First-principles data

α-PbO2-type TiO2 with 1 Sc for Ti and 1 Sb for Ti in 16 formula units, lowest arrangement found, stress-free by HSE06 on r2SCAN+rVV10 geometries (remark: the same calculation in r2SCAN+rVV10 missed its lab check; these methods wrongly put other TiO2 phases below rutile; the α-PbO2-type cell's phonons weren't tested) -> E − E_rutile -8.7 meV per formula unit